Relaxed structures from a DFT study of Zr substituting for Ti at the (113) twin boundary in C54 TiSi2

They can include metastable forms and reference structures, such as a clean host or a free molecule. Learned potentials proposed many of the starting structures, and made any amorphous part.

A periodic cell (96 Si, 47 Ti and 1 Zr atoms), relaxed in r2SCAN with the first 20 atoms held:
144
Lattice="9.5151 0 0 3.6002 7.5218 0 0 0 28.5201" pbc="T T T"
Si 4.846 6.03 0.62
Si 9.604 6.03 0.62
Si 2.332 2.714 0.798
Si 7.089 2.714 0.798
Si 7.17 7.119 0.988
Si 11.927 7.119 0.988
Ti 4.736 3.611 1.325
Ti 9.494 3.611 1.325
Ti 1.089 0.76 1.959
Ti 5.847 0.76 1.959
Si 5.851 3.106 26.731
Si 10.609 3.106 26.731
Si 4.641 5.986 26.879
Si 9.398 5.986 26.879
Ti 3.598 1.864 27.319
Ti 8.355 1.864 27.319
Si 1.187 0.91 28.019
Si 5.945 0.91 28.019
Ti 2.397 4.916 28.019
Ti 7.155 4.916 28.019
Si 2.349 4.867 2.131
Si 7.107 4.867 2.131
Si 3.525 1.892 2.76
Si 8.282 1.892 2.76
Si 4.794 5.923 3.013
Si 9.553 5.922 3.013
Si 5.93 3.071 3.505
Si 10.688 3.071 3.506
Ti 7.142 7.051 3.667
Ti 11.9 7.05 3.667
Ti 3.535 4.158 4.3
Ti 8.293 4.158 4.3
Si 1.13 0.716 4.492
Si 5.888 0.716 4.492
Si 5.934 5.315 5.12
Si 10.691 5.315 5.122
Si 3.578 1.81 5.264
Si 8.337 1.809 5.265
Si 3.603 6.424 5.836
Si 8.361 6.424 5.835
Ti 10.698 2.949 6.044
Ti 5.941 2.95 6.044
Ti 2.356 0.049 6.624
Ti 7.115 0.049 6.626
Si 3.543 4.109 6.842
Si 8.302 4.11 6.842
Si 4.714 1.196 7.413
Si 9.47 1.196 7.419
Si 5.986 5.212 7.611
Si 10.745 5.211 7.616
Si 2.409 2.308 8.167
Si 7.168 2.309 8.166
Ti 3.582 6.364 8.378
Ti 8.341 6.367 8.376
Ti 4.767 3.449 8.981
Ti 9.525 3.445 8.986
Si 2.332 0.002 9.165
Si 7.097 0 9.172
Si 2.367 4.611 9.795
Si 7.124 4.614 9.786
Si 4.794 1.083 9.924
Si 9.551 1.076 9.938
Si 4.812 5.721 10.498
Si 9.572 5.715 10.492
Ti 2.373 2.26 10.703
Ti 7.127 2.267 10.698
Ti 7.165 6.828 11.303
Ti 11.919 6.813 11.329
Si 9.509 3.448 11.558
Si 4.764 3.458 11.552
Si 1.204 0.468 12.102
Si 5.966 0.465 12.074
Si 7.263 4.421 12.42
Si 2.526 4.39 12.469
Si 3.735 1.546 12.623
Si 8.473 1.525 12.617
Ti 4.797 5.652 13.019
Ti 9.516 5.663 13.005
Ti 6.008 2.584 13.741
Si 7.186 6.624 13.744
Ti 10.693 2.605 13.768
Si 11.968 6.528 13.778
Si 3.454 1.392 14.874
Si 8.277 1.469 14.884
Si 6.105 4.824 15.012
Si 10.644 4.862 15.061
Si 1.149 0.394 15.278
Si 5.966 0.394 15.283
Zr 3.595 3.953 15.422
Ti 8.371 3.881 15.636
Ti 7.275 6.748 16.234
Ti 12.007 6.766 16.25
Si 6.03 2.65 16.395
Si 10.722 2.659 16.406
Si 4.872 5.638 17.037
Si 9.574 5.616 17.069
Si 3.566 1.59 17.273
Si 8.309 1.597 17.29
Si 2.411 4.452 17.792
Si 7.172 4.45 17.79
Ti 1.211 0.475 17.947
Ti 5.966 0.466 17.949
Ti 4.823 3.357 18.573
Ti 9.572 3.359 18.587
Si 7.226 6.805 18.772
Si 11.982 6.804 18.776
Si 2.428 2.206 19.392
Si 7.178 2.201 19.404
Si 4.775 5.709 19.539
Si 9.537 5.704 19.562
Si 4.754 1.097 20.117
Si 9.512 1.092 20.12
Ti 2.42 4.566 20.327
Ti 7.173 4.567 20.327
Ti 6.001 7.468 20.905
Ti 10.759 7.469 20.91
Si 4.816 3.409 21.12
Si 9.575 3.405 21.128
Si 3.648 6.321 21.696
Si 8.4 6.323 21.7
Si 2.372 2.305 21.891
Si 7.131 2.305 21.896
Si 5.95 5.208 22.448
Si 10.707 5.209 22.449
Ti 4.779 1.152 22.66
Ti 9.537 1.151 22.662
Ti 3.594 4.068 23.264
Ti 8.351 4.068 23.266
Si 6.029 7.516 23.448
Si 10.786 7.515 23.45
Si 5.996 2.903 24.073
Si 10.754 2.903 24.072
Si 3.571 6.434 24.211
Si 8.329 6.435 24.212
Si 3.548 1.799 24.785
Si 8.306 1.799 24.785
Ti 10.758 5.25 24.981
Ti 6 5.25 24.981
Ti 1.198 0.698 25.588
Ti 5.955 0.698 25.589
Si 3.615 4.059 25.832
Si 8.372 4.059 25.833
Si 7.153 7.057 26.376
Si 11.911 7.057 26.377

A slab (96 Si, 47 Ti and 1 Zr atoms), relaxed in r2SCAN with the first 20 atoms held:
144
Lattice="9.5151 0 0 3.6002 7.5218 0 0 0 40.75" pbc="T T F"
Si 5.832 3.123 18.405
Si 10.589 3.123 18.405
Si 4.633 6.003 18.535
Si 9.391 6.003 18.535
Ti 3.577 1.875 18.972
Ti 8.335 1.875 18.972
Si 1.158 0.936 19.682
Si 5.915 0.936 19.682
Ti 2.395 4.929 19.682
Ti 7.152 4.929 19.682
Si 4.847 6.037 20.796
Si 9.605 6.037 20.796
Si 2.337 2.722 20.983
Si 7.095 2.722 20.983
Si 7.171 7.128 21.169
Si 11.928 7.128 21.169
Ti 4.743 3.61 21.492
Ti 9.501 3.61 21.492
Ti 1.103 0.764 22.145
Ti 5.861 0.764 22.145
Si 3.624 1.438 6.501
Si 8.383 1.439 6.501
Si 5.989 4.775 6.723
Si 10.747 4.776 6.724
Si 1.209 0.369 7.07
Si 5.967 0.37 7.072
Ti 3.628 3.854 7.304
Ti 8.385 3.854 7.304
Si 5.996 2.653 7.944
Si 10.755 2.653 7.945
Ti 7.219 6.766 7.854
Ti 11.976 6.766 7.854
Si 4.8 5.712 8.593
Si 9.558 5.712 8.593
Si 3.584 1.59 8.893
Si 8.342 1.59 8.894
Si 2.407 4.488 9.41
Si 7.164 4.488 9.411
Ti 1.214 0.487 9.662
Ti 5.972 0.487 9.662
Ti 4.814 3.353 10.214
Ti 9.571 3.354 10.214
Si 7.218 6.821 10.404
Si 11.976 6.821 10.404
Si 2.44 2.23 11.027
Si 7.197 2.23 11.027
Si 4.762 5.724 11.157
Si 9.52 5.724 11.157
Si 4.738 1.113 11.78
Si 9.496 1.113 11.78
Ti 2.408 4.583 11.96
Ti 7.165 4.583 11.96
Ti 5.989 7.487 12.543
Ti 10.747 7.487 12.543
Si 4.804 3.429 12.766
Si 9.561 3.429 12.766
Si 3.642 6.335 13.338
Si 8.4 6.335 13.338
Si 2.362 2.325 13.533
Si 7.12 2.325 13.534
Si 5.947 5.223 14.09
Si 10.704 5.223 14.09
Ti 4.768 1.169 14.316
Ti 9.526 1.169 14.316
Ti 3.589 4.082 14.92
Ti 8.347 4.082 14.92
Si 2.418 0.014 15.095
Si 7.176 0.014 15.095
Si 5.99 2.918 15.717
Si 10.747 2.918 15.717
Si 3.559 6.45 15.858
Si 8.317 6.45 15.858
Si 3.535 1.816 16.439
Si 8.293 1.816 16.439
Ti 5.987 5.265 16.628
Ti 10.745 5.265 16.627
Ti 1.188 0.714 17.243
Ti 5.945 0.714 17.243
Si 3.605 4.074 17.487
Si 8.362 4.074 17.487
Si 7.144 7.067 18.029
Si 11.901 7.067 18.029
Si 2.359 4.873 22.314
Si 7.116 4.874 22.313
Si 3.53 1.903 22.946
Si 8.288 1.903 22.947
Si 4.796 5.929 23.192
Si 9.554 5.928 23.193
Si 5.938 3.077 23.689
Si 10.695 3.076 23.691
Ti 7.148 7.059 23.849
Ti 11.906 7.059 23.851
Ti 3.536 4.167 24.488
Ti 8.294 4.167 24.488
Si 1.134 0.722 24.682
Si 5.891 0.723 24.681
Si 5.934 5.323 25.294
Si 10.692 5.321 25.296
Si 3.588 1.814 25.455
Si 8.346 1.815 25.456
Si 3.601 6.433 26.026
Si 8.358 6.435 26.025
Ti 5.943 2.957 26.236
Ti 10.701 2.954 26.239
Ti 2.352 0.065 26.827
Ti 7.109 0.062 26.825
Si 3.533 4.113 27.025
Si 8.295 4.114 27.024
Si 4.706 1.214 27.619
Si 9.466 1.21 27.619
Si 5.952 5.234 27.768
Si 10.712 5.229 27.773
Si 2.405 2.307 28.393
Si 7.163 2.308 28.378
Ti 3.579 6.38 28.569
Ti 8.338 6.384 28.565
Ti 4.759 3.465 29.155
Ti 9.513 3.463 29.165
Si 5.944 7.507 29.393
Si 10.699 7.508 29.388
Si 2.338 4.6 29.883
Si 7.096 4.613 29.868
Si 4.794 1.086 30.139
Si 9.544 1.083 30.14
Si 4.76 5.743 30.721
Si 9.514 5.739 30.719
Ti 7.172 2.255 30.94
Ti 2.424 2.237 30.97
Ti 7.093 6.918 31.611
Ti 11.844 6.902 31.6
Si 4.823 3.435 31.697
Si 9.565 3.424 31.72
Si 7.289 4.474 32.235
Si 1.022 0.477 32.315
Si 5.817 0.514 32.319
Si 2.535 4.461 32.253
Si 3.906 1.838 33.239
Si 8.534 1.796 33.18
Ti 4.726 5.628 33.248
Ti 9.476 5.669 33.24
Ti 6.205 2.827 33.727
Zr 1.431 2.772 33.908
Si 7.057 5.511 34.257
Si 11.808 5.563 34.251

A slab (96 Si, 47 Ti and 1 Zr atoms), relaxed in r2SCAN with the first 20 atoms held:
144
Lattice="9.5151 0 0 3.6002 7.5218 0 0 0 40.75" pbc="T T F"
Si 5.832 3.123 18.405
Si 10.589 3.123 18.405
Si 4.633 6.003 18.535
Si 9.391 6.003 18.535
Ti 3.577 1.875 18.972
Ti 8.335 1.875 18.972
Si 1.158 0.936 19.682
Si 5.915 0.936 19.682
Ti 2.395 4.929 19.682
Ti 7.152 4.929 19.682
Si 4.847 6.037 20.796
Si 9.605 6.037 20.796
Si 2.337 2.722 20.983
Si 7.095 2.722 20.983
Si 7.171 7.128 21.169
Si 11.928 7.128 21.169
Ti 4.743 3.61 21.492
Ti 9.501 3.61 21.492
Ti 1.103 0.764 22.145
Ti 5.861 0.764 22.145
Si 6.188 4.732 6.383
Si 10.77 4.689 6.378
Si 9.491 1.212 6.839
Si 4.841 6.674 6.791
Si 9.569 6.681 6.8
Si 4.769 1.224 6.896
Zr 3.693 3.912 7.085
Ti 8.437 3.975 7.286
Ti 7.219 6.666 7.901
Ti 11.962 6.661 7.866
Si 6.162 2.785 8.029
Si 10.809 2.777 8.014
Si 3.414 1.607 8.808
Si 8.203 1.611 8.789
Si 4.937 5.537 8.838
Si 9.677 5.547 8.845
Si 2.412 4.499 9.44
Ti 1.173 0.485 9.483
Ti 5.936 0.495 9.486
Si 7.183 4.517 9.465
Ti 4.809 3.354 10.195
Ti 9.56 3.359 10.207
Si 7.217 6.841 10.425
Si 11.971 6.833 10.405
Si 2.415 2.193 11.023
Si 7.181 2.196 11.022
Si 4.756 5.713 11.245
Si 9.518 5.715 11.253
Si 4.755 1.109 11.729
Si 9.51 1.101 11.727
Ti 2.417 4.577 11.98
Ti 7.174 4.579 11.992
Ti 6.003 7.491 12.559
Ti 10.764 7.493 12.555
Si 4.819 3.415 12.764
Si 9.577 3.413 12.768
Si 3.625 6.336 13.361
Si 8.383 6.341 13.363
Si 2.358 2.322 13.536
Si 7.114 2.323 13.535
Si 5.94 5.221 14.103
Si 10.7 5.22 14.099
Ti 4.766 1.167 14.297
Ti 9.524 1.165 14.296
Ti 3.587 4.081 14.913
Ti 8.345 4.082 14.915
Si 2.415 0.013 15.101
Si 7.172 0.014 15.099
Si 5.992 2.909 15.721
Si 10.748 2.909 15.721
Si 3.564 6.447 15.87
Si 8.322 6.447 15.872
Si 3.54 1.812 16.435
Si 8.298 1.812 16.434
Ti 5.988 5.26 16.634
Ti 10.746 5.26 16.632
Ti 1.189 0.713 17.246
Ti 5.947 0.714 17.246
Si 3.606 4.073 17.486
Si 8.363 4.073 17.486
Si 7.142 7.068 18.029
Si 11.9 7.068 18.029
Si 2.358 4.873 22.314
Si 7.116 4.873 22.313
Si 3.53 1.902 22.946
Si 8.288 1.902 22.946
Si 4.797 5.928 23.192
Si 9.555 5.928 23.192
Si 5.938 3.076 23.69
Si 10.695 3.076 23.69
Ti 7.149 7.059 23.85
Ti 11.906 7.059 23.85
Ti 3.536 4.167 24.487
Ti 8.294 4.167 24.487
Si 1.134 0.722 24.682
Si 5.892 0.722 24.682
Si 5.935 5.321 25.295
Si 10.693 5.321 25.295
Si 3.589 1.813 25.456
Si 8.347 1.813 25.456
Si 3.601 6.433 26.025
Si 8.359 6.433 26.025
Ti 5.944 2.954 26.239
Ti 10.702 2.954 26.239
Ti 2.353 0.063 26.827
Ti 7.11 0.063 26.827
Si 3.537 4.112 27.023
Si 8.294 4.112 27.023
Si 4.708 1.21 27.62
Si 9.466 1.21 27.62
Si 5.955 5.232 27.771
Si 10.713 5.232 27.771
Si 2.408 2.305 28.387
Si 7.165 2.305 28.387
Ti 3.583 6.38 28.567
Ti 8.341 6.38 28.567
Ti 4.76 3.462 29.155
Ti 9.517 3.462 29.155
Si 5.945 7.504 29.391
Si 10.703 7.504 29.391
Si 2.342 4.603 29.873
Si 7.1 4.603 29.873
Si 4.791 1.081 30.144
Si 9.549 1.081 30.144
Si 4.755 5.742 30.722
Si 9.513 5.742 30.722
Ti 2.424 2.243 30.959
Ti 7.182 2.243 30.959
Ti 7.083 6.908 31.614
Ti 11.84 6.908 31.614
Si 4.834 3.433 31.695
Si 9.591 3.433 31.695
Si 2.539 4.46 32.239
Si 7.296 4.46 32.239
Si 1.027 0.501 32.331
Si 5.784 0.501 32.331
Si 3.873 1.882 33.248
Si 8.631 1.882 33.248
Ti 4.717 5.644 33.245
Ti 9.475 5.644 33.245
Ti 1.469 2.778 33.714
Ti 6.227 2.778 33.714
Si 7.045 5.504 34.253
Si 11.803 5.504 34.253

A slab (96 Si and 48 Ti atoms), relaxed in r2SCAN with the first 20 atoms held:
144
Lattice="9.5151 0 0 3.6002 7.5218 0 0 0 40.75" pbc="T T F"
Si 5.832 3.123 18.405
Si 10.589 3.123 18.405
Si 4.633 6.003 18.535
Si 9.391 6.003 18.535
Ti 3.577 1.875 18.972
Ti 8.335 1.875 18.972
Si 1.158 0.936 19.682
Si 5.915 0.936 19.682
Ti 2.395 4.929 19.682
Ti 7.152 4.929 19.682
Si 4.847 6.037 20.796
Si 9.605 6.037 20.796
Si 2.337 2.722 20.983
Si 7.095 2.722 20.983
Si 7.171 7.128 21.169
Si 11.928 7.128 21.169
Ti 4.743 3.61 21.492
Ti 9.501 3.61 21.492
Ti 1.103 0.764 22.145
Ti 5.861 0.764 22.145
Si 6.078 4.705 6.493
Si 10.834 4.705 6.495
Si 4.718 1.256 6.843
Si 9.477 1.254 6.844
Si 4.835 6.728 6.8
Si 9.591 6.73 6.8
Ti 3.672 3.966 7.28
Ti 8.43 3.964 7.279
Ti 7.223 6.668 7.884
Ti 11.98 6.666 7.883
Si 1.356 2.766 8.017
Si 6.113 2.766 8.017
Si 3.431 1.616 8.795
Si 8.187 1.615 8.794
Si 4.917 5.543 8.825
Si 9.674 5.542 8.823
Ti 1.173 0.495 9.485
Ti 5.93 0.494 9.485
Si 2.42 4.507 9.456
Si 7.178 4.506 9.455
Ti 4.802 3.357 10.202
Ti 9.56 3.357 10.202
Si 7.209 6.841 10.411
Si 11.967 6.841 10.411
Si 2.42 2.196 11.026
Si 7.178 2.196 11.026
Si 4.758 5.714 11.245
Si 9.516 5.714 11.245
Si 4.752 1.103 11.729
Si 9.51 1.103 11.729
Ti 2.417 4.578 11.989
Ti 7.175 4.578 11.988
Ti 6.005 7.49 12.555
Ti 10.762 7.49 12.555
Si 4.819 3.414 12.766
Si 9.576 3.414 12.765
Si 3.626 6.34 13.359
Si 8.384 6.34 13.359
Si 2.357 2.322 13.536
Si 7.114 2.322 13.536
Si 5.942 5.221 14.101
Si 10.7 5.221 14.101
Ti 4.767 1.166 14.298
Ti 9.524 1.166 14.298
Ti 3.587 4.081 14.914
Ti 8.345 4.081 14.914
Si 2.415 0.013 15.099
Si 7.173 0.013 15.099
Si 5.991 2.91 15.722
Si 10.748 2.91 15.722
Si 3.565 6.447 15.87
Si 8.322 6.447 15.87
Si 3.54 1.812 16.435
Si 8.298 1.812 16.435
Ti 5.988 5.261 16.633
Ti 10.746 5.261 16.633
Ti 1.19 0.713 17.245
Ti 5.948 0.713 17.245
Si 3.606 4.073 17.486
Si 8.363 4.073 17.486
Si 7.143 7.068 18.028
Si 11.901 7.068 18.028
Si 2.358 4.873 22.314
Si 7.116 4.873 22.314
Si 3.531 1.902 22.947
Si 8.288 1.902 22.947
Si 4.797 5.928 23.192
Si 9.554 5.928 23.192
Si 5.938 3.076 23.69
Si 10.695 3.076 23.69
Ti 7.148 7.059 23.85
Ti 11.906 7.059 23.85
Ti 3.536 4.166 24.487
Ti 8.294 4.166 24.487
Si 1.134 0.721 24.682
Si 5.892 0.721 24.682
Si 5.935 5.321 25.295
Si 10.693 5.321 25.295
Si 3.588 1.813 25.456
Si 8.346 1.813 25.456
Si 3.601 6.433 26.025
Si 8.359 6.433 26.025
Ti 5.943 2.954 26.239
Ti 10.701 2.954 26.239
Ti 2.352 0.062 26.827
Ti 7.11 0.062 26.827
Si 3.536 4.112 27.023
Si 8.293 4.112 27.023
Si 4.707 1.209 27.621
Si 9.465 1.209 27.621
Si 5.954 5.231 27.771
Si 10.712 5.231 27.771
Si 2.407 2.304 28.387
Si 7.164 2.304 28.387
Ti 3.582 6.379 28.567
Ti 8.34 6.379 28.567
Ti 4.759 3.461 29.155
Ti 9.516 3.461 29.155
Si 5.944 7.503 29.391
Si 10.702 7.503 29.391
Si 2.341 4.601 29.873
Si 7.099 4.601 29.873
Si 4.79 1.079 30.145
Si 9.548 1.079 30.145
Si 4.754 5.74 30.723
Si 9.512 5.74 30.723
Ti 2.422 2.241 30.959
Ti 7.18 2.241 30.959
Ti 7.082 6.906 31.614
Ti 11.839 6.906 31.614
Si 4.832 3.432 31.696
Si 9.589 3.432 31.696
Si 2.536 4.458 32.239
Si 7.294 4.458 32.239
Si 1.026 0.5 32.331
Si 5.783 0.5 32.331
Si 3.871 1.88 33.249
Si 8.629 1.88 33.249
Ti 4.715 5.642 33.245
Ti 9.473 5.642 33.245
Ti 1.467 2.777 33.715
Ti 6.224 2.777 33.715
Si 7.043 5.502 34.253
Si 11.801 5.502 34.253

A slab (96 Si, 47 Ti and 1 Zr atoms), relaxed in r2SCAN with the first 20 atoms held:
144
Lattice="9.5151 0 0 3.6002 7.5218 0 0 0 40.75" pbc="T T F"
Si 5.832 3.123 18.405
Si 10.589 3.123 18.405
Si 4.633 6.003 18.535
Si 9.391 6.003 18.535
Ti 3.577 1.875 18.972
Ti 8.335 1.875 18.972
Si 1.158 0.936 19.682
Si 5.915 0.936 19.682
Ti 2.395 4.929 19.682
Ti 7.152 4.929 19.682
Si 4.847 6.037 20.796
Si 9.605 6.037 20.796
Si 2.337 2.722 20.983
Si 7.095 2.722 20.983
Si 7.171 7.128 21.169
Si 11.928 7.128 21.169
Ti 4.743 3.61 21.492
Ti 9.501 3.61 21.492
Ti 1.103 0.764 22.145
Ti 5.861 0.764 22.145
Zr 1.251 2.558 5.538
Si 8.379 1.433 6.463
Si 3.767 1.46 6.454
Si 10.744 4.926 6.547
Si 5.979 4.782 6.721
Si 6.01 0.37 7.03
Si 1.244 0.453 7.152
Ti 8.42 3.836 7.305
Ti 3.574 3.862 7.281
Ti 7.218 6.771 7.836
Si 5.959 2.648 7.896
Ti 11.966 6.766 7.864
Si 10.761 2.714 8.139
Si 4.795 5.67 8.615
Si 9.561 5.673 8.583
Si 3.585 1.589 8.861
Si 8.339 1.607 8.872
Si 2.406 4.503 9.436
Si 7.153 4.482 9.398
Ti 5.973 0.478 9.615
Ti 1.226 0.457 9.675
Ti 4.811 3.354 10.209
Ti 9.542 3.376 10.237
Si 7.22 6.809 10.388
Si 11.976 6.831 10.419
Si 2.434 2.232 11.032
Si 7.186 2.219 11.021
Si 4.762 5.715 11.168
Si 9.516 5.735 11.166
Si 4.739 1.105 11.759
Si 9.494 1.122 11.779
Ti 2.404 4.584 11.968
Ti 7.162 4.581 11.959
Ti 5.992 7.48 12.54
Ti 10.746 7.487 12.553
Si 4.802 3.422 12.76
Si 9.559 3.433 12.778
Si 3.641 6.335 13.342
Si 8.399 6.33 13.335
Si 2.358 2.321 13.532
Si 7.12 2.325 13.529
Si 5.943 5.219 14.09
Si 10.7 5.226 14.098
Ti 4.767 1.165 14.306
Ti 9.522 1.169 14.317
Ti 3.587 4.081 14.916
Ti 8.341 4.083 14.922
Si 2.416 0.01 15.091
Si 7.174 0.013 15.1
Si 5.986 2.914 15.719
Si 10.745 2.917 15.72
Si 3.56 6.449 15.86
Si 8.317 6.451 15.86
Si 3.536 1.813 16.436
Si 8.294 1.815 16.44
Ti 5.987 5.262 16.628
Ti 10.747 5.263 16.631
Ti 1.19 0.713 17.242
Ti 5.946 0.713 17.246
Si 3.605 4.073 17.486
Si 8.361 4.075 17.488
Si 7.145 7.066 18.025
Si 11.903 7.067 18.029
Si 2.357 4.873 22.313
Si 7.115 4.873 22.312
Si 3.532 1.902 22.944
Si 8.288 1.904 22.948
Si 4.796 5.929 23.192
Si 9.556 5.928 23.194
Si 5.937 3.078 23.69
Si 10.692 3.078 23.693
Ti 7.148 7.059 23.846
Ti 11.904 7.059 23.85
Ti 3.536 4.166 24.484
Ti 8.294 4.167 24.487
Si 1.136 0.721 24.68
Si 5.894 0.721 24.681
Si 5.932 5.322 25.295
Si 10.69 5.322 25.307
Si 3.58 1.816 25.449
Si 8.344 1.819 25.459
Si 3.601 6.433 26.021
Si 8.36 6.433 26.02
Ti 5.945 2.958 26.239
Ti 10.702 2.955 26.246
Ti 2.353 0.066 26.828
Ti 7.11 0.068 26.825
Si 3.531 4.12 27.02
Si 8.299 4.117 27.027
Si 4.704 1.204 27.591
Si 9.468 1.207 27.618
Si 5.983 5.222 27.768
Si 10.749 5.229 27.795
Si 2.404 2.311 28.414
Si 7.176 2.315 28.403
Ti 3.599 6.366 28.558
Ti 8.347 6.376 28.565
Ti 4.756 3.463 29.133
Ti 9.532 3.477 29.151
Si 5.971 7.508 29.386
Si 10.692 7.52 29.383
Si 7.112 4.589 29.926
Si 2.372 4.602 29.963
Si 4.831 1.068 30.099
Si 9.537 1.129 30.137
Si 4.805 5.713 30.694
Si 9.584 5.72 30.71
Ti 2.484 2.239 31.031
Ti 7.165 2.175 31.014
Ti 11.979 6.846 31.45
Ti 7.14 6.758 31.547
Si 4.929 3.458 31.602
Si 9.705 3.361 31.7
Si 1.184 0.387 32.153
Si 7.598 4.303 32.292
Si 5.142 0.94 32.518
Si 2.184 4.523 32.465
Ti 4.605 5.589 33.223
Ti 9.434 5.968 33.227
Si 7.353 0.744 33.339
Si 3.61 2.851 33.481
Ti 6.151 2.961 33.804
Si 7.01 5.498 34.15
Si 11.801 6.144 34.207

A slab (96 Si and 48 Ti atoms), relaxed in r2SCAN with the first 20 atoms held:
144
Lattice="9.5151 0 0 3.6002 7.5218 0 0 0 40.75" pbc="T T F"
Si 5.832 3.123 18.405
Si 10.589 3.123 18.405
Si 4.633 6.003 18.535
Si 9.391 6.003 18.535
Ti 3.577 1.875 18.972
Ti 8.335 1.875 18.972
Si 1.158 0.936 19.682
Si 5.915 0.936 19.682
Ti 2.395 4.929 19.682
Ti 7.152 4.929 19.682
Si 4.847 6.037 20.796
Si 9.605 6.037 20.796
Si 2.337 2.722 20.983
Si 7.095 2.722 20.983
Si 7.171 7.128 21.169
Si 11.928 7.128 21.169
Ti 4.743 3.61 21.492
Ti 9.501 3.61 21.492
Ti 1.103 0.764 22.145
Ti 5.861 0.764 22.145
Ti 1.269 2.595 5.708
Si 8.5 1.414 6.45
Si 3.706 1.452 6.457
Si 10.768 4.894 6.563
Si 5.987 4.771 6.735
Si 5.998 0.367 7.031
Si 1.272 0.485 7.134
Ti 8.44 3.824 7.304
Ti 3.575 3.856 7.288
Ti 7.213 6.766 7.839
Si 5.97 2.641 7.907
Ti 11.978 6.764 7.86
Si 10.765 2.72 8.165
Si 4.798 5.664 8.625
Si 9.565 5.679 8.572
Si 3.603 1.583 8.866
Si 8.332 1.612 8.861
Si 2.415 4.504 9.445
Si 7.159 4.48 9.395
Ti 5.981 0.476 9.616
Ti 1.23 0.453 9.674
Ti 4.817 3.352 10.211
Ti 9.543 3.375 10.243
Si 7.225 6.805 10.39
Si 11.98 6.832 10.418
Si 2.437 2.231 11.032
Si 7.194 2.217 11.024
Si 4.767 5.713 11.171
Si 9.521 5.736 11.165
Si 4.743 1.105 11.76
Si 9.5 1.121 11.78
Ti 2.408 4.583 11.972
Ti 7.167 4.58 11.96
Ti 5.996 7.479 12.54
Ti 10.75 7.486 12.555
Si 4.806 3.42 12.763
Si 9.564 3.432 12.781
Si 3.645 6.335 13.343
Si 8.404 6.329 13.336
Si 2.361 2.32 13.533
Si 7.122 2.324 13.531
Si 5.947 5.219 14.09
Si 10.703 5.227 14.099
Ti 4.77 1.164 14.307
Ti 9.525 1.168 14.318
Ti 3.589 4.08 14.917
Ti 8.344 4.082 14.923
Si 2.418 0.01 15.092
Si 7.176 0.013 15.102
Si 5.988 2.914 15.72
Si 10.747 2.917 15.72
Si 3.561 6.448 15.861
Si 8.319 6.451 15.86
Si 3.538 1.813 16.436
Si 8.295 1.815 16.441
Ti 5.988 5.262 16.629
Ti 10.748 5.263 16.633
Ti 1.191 0.713 17.243
Ti 5.947 0.713 17.247
Si 3.606 4.073 17.487
Si 8.362 4.074 17.488
Si 7.146 7.067 18.025
Si 11.903 7.067 18.03
Si 2.357 4.873 22.313
Si 7.115 4.873 22.313
Si 3.531 1.902 22.944
Si 8.288 1.904 22.948
Si 4.796 5.93 23.192
Si 9.556 5.928 23.194
Si 5.938 3.078 23.69
Si 10.693 3.079 23.693
Ti 7.148 7.059 23.845
Ti 11.904 7.059 23.85
Ti 3.536 4.166 24.484
Ti 8.294 4.167 24.487
Si 1.135 0.722 24.68
Si 5.893 0.722 24.68
Si 5.932 5.322 25.295
Si 10.69 5.322 25.306
Si 3.58 1.817 25.449
Si 8.344 1.82 25.459
Si 3.601 6.433 26.02
Si 8.361 6.434 26.02
Ti 5.945 2.959 26.239
Ti 10.702 2.956 26.246
Ti 2.353 0.067 26.827
Ti 7.11 0.069 26.825
Si 3.531 4.121 27.019
Si 8.299 4.118 27.027
Si 4.704 1.205 27.591
Si 9.468 1.208 27.617
Si 5.984 5.223 27.768
Si 10.749 5.231 27.794
Si 2.404 2.312 28.413
Si 7.177 2.316 28.402
Ti 3.599 6.367 28.558
Ti 8.347 6.378 28.564
Ti 4.756 3.465 29.132
Ti 9.533 3.478 29.15
Si 7.092 0 29.382
Si 5.971 7.51 29.385
Si 7.112 4.59 29.926
Si 2.372 4.604 29.963
Si 4.832 1.07 30.099
Si 9.537 1.13 30.136
Si 4.805 5.716 30.694
Si 9.584 5.722 30.709
Ti 2.485 2.241 31.03
Ti 7.166 2.177 31.013
Ti 11.979 6.848 31.45
Ti 7.14 6.76 31.546
Si 4.929 3.461 31.601
Si 9.707 3.363 31.698
Si 1.184 0.39 32.152
Si 7.6 4.304 32.292
Si 5.142 0.943 32.517
Si 2.184 4.525 32.466
Ti 4.604 5.593 33.222
Ti 9.434 5.972 33.227
Si 7.353 0.748 33.337
Si 3.611 2.852 33.48
Ti 6.152 2.964 33.803
Si 7.01 5.501 34.146
Si 11.801 6.148 34.205
